Calculated properties

formula  symmetry  system  functional  remark  result
cubic diindium trioxide  -  O_{i} center, charge -1, spin 1/2, about C1 symmetry, nucleus: In with 7 O at 2.14 to 2.38 Å, 2.38 Å from the atom with the most spin  PBEsol on HSE06 geometries  this charge is never the stable one  quadrupole coupling eQVzz/h of ¹¹⁵In 150 MHz; net spin on the atom (in its Voronoi cell) 0.003 electrons
Al-doped, O-deficient tetragonal HfO2 (P42/nmc) with Al on 6.25% of cation sites and compensating vacancies on 1.56% of O sites  -  clamped to the polar phase's (001) plane at -2% biaxial strain, in its own lowest orientation, one quasi-random Hf30Al2O63 cell  r²SCAN+rVV10  not checked against measurements; the tetragonal cell is distorted, and is tetragonal only on average  shortest edge of the pseudocubic cell 4.898 Å; middle edge of the pseudocubic cell 5.118 Å; longest edge of the pseudocubic cell 5.195 Å
indium gallium zinc oxide  P2/m, monoclinic  nearest-neighbor Ga_{Zn}–N_{O} pair, Ga and Zn ordered in rows, charge 0, on the O site with 2 Ga at 1.89 to 1.90 Å and 2 Zn at 1.99 to 2.34 Å, atom: N with 3 Ga at 1.89 to 2.00 Å and 1 Zn at 1.96 Å, part of the defect  r²SCAN  -  Bader charge of N (ground state) -1.57 e
an extra Ru atom in organosilicate glass (SiCOH) with CH2 as a quarter of its bridges  -  charge +2, mean over cells' lowest sites  r²SCAN  the glass is a bond-switching model  Bader charge of Ru 1.37 e; net spin moment 4 μB
clean TiN(100) surface  -  reaction [C4H7O]* + Hf(NMe2)4 → NMe2* + [C4H7O]Hf(NMe2)3* (Hf(NMe2)4 = tetrakis(dimethylamido)hafnium) at a full inhibitor layer of butanal (bound by butanal → C4H7O* + ½ H2; 5.6 per nm²), 1.78 nm² cell, gas at 10 Pa  transition-state theory on r²SCAN+rVV10  not checked against measurements; from a constrained structure, not a true saddle; with estimated vibrations  Arrhenius activation energy of the reaction from the adsorbed state (250 °C) 3.34 eV; log10 of the prefactor of the reaction from the adsorbed state in s⁻¹ (250 °C) 7.8; log10 of the rate constant of the reaction from the adsorbed state in s⁻¹ (250 °C) -24.3; log10 of the reaction probability per collision (250 °C) -38.1
α-cristobalite SiO2(101) with 4.9 F per nm²  -  etch step (*O)3SiF + COF2(g) → (*O)2SiF2 + *OCOF (COF2 breaking the Si-O back bond), 1.63 nm² cell  HSE06-D3(BJ)//r²SCAN+rVV10 with a ωB97M-V cluster correction  not checked against measurements  adsorption energy before reaction (negative if bound) -0.25 eV; reaction energy (from the separated reactants to the product) 0.30 eV
gas-phase dissociative ionization e⁻ + Cu(acac)(SMe2) → Cu(SMe2) + acac⁺ (rearranged) + 2 e⁻  -  acac: acetylacetonato  PBE0-D3(BJ)//ωB97X-D3(BJ)  not checked against measurements  thermochemical threshold energy at 0 K 12.43 eV
Ru(0001) with O adatoms occupying 25% of the hcp hollow sites in a (2×2) array  -  reaction Hf(NEtMe)4 → C12H31HfN4* + H* (by C-H scission, on the surface's metal atoms; Hf(NEtMe)4 = tetrakis(ethylmethylamido)hafnium), 1.01 nm² cell, gas at 10 Pa  transition-state theory on r²SCAN+rVV10  this method missed its lab check on sticking probabilities; crowded by its periodic images; with estimated vibrations  Arrhenius activation energy of the reaction from the adsorbed state (250 °C) 0.21 eV; log10 of the prefactor of the reaction from the adsorbed state in s⁻¹ (250 °C) 14.2; log10 of the rate constant of the reaction from the adsorbed state in s⁻¹ (250 °C) 12.1; log10 of the reverse rate constant in s⁻¹ (250 °C) 12.7; log10 of the reaction probability per collision (250 °C) 0.0